La on Al's site near the interface of amorphous Al2O3 on amorphous InGa3Zn2O8, 0.4 Å into the amorphous InGa3Zn2O8 from interface 1, at a site bonded to 5 O | HISS (remark: one site in one model; includes a wider rearrangement of the stack; involves a charge at which the stack's own anions bond to each other; not converged with the cell's size) | +2/0 CTL referenced to the VBM of amorphous InGa₃Zn₂O₈: 2.31 eV
interstitial oxygen near the interface between amorphous HfO₂ and the underlying amorphous InGa₃Zn₂O₈, 0.4 Å into the amorphous InGa3Zn2O8 from interface 2, bonded to 1 Ga + 1 Hf + 1 O at charge 0, bonded to 1 Ga + 2 Hf + 1 Zn at charge -2 | hybrid DFT (HSE06) (remark: one site in one model; the glass itself may hold the carrier; this method missed its lab check) | 0/-2 CTL referenced to the VBM of amorphous InGa₃Zn₂O₈: 1.93 eV | E_CBM(a-InGa₃Zn₂O₈) − ε(0/-2): 0.93 eV | 0/-2 CTL referenced to the VBM of amorphous HfO₂: 1.86 eV | E_CBM(a-HfO₂) − ε(0/-2): 3.70 eV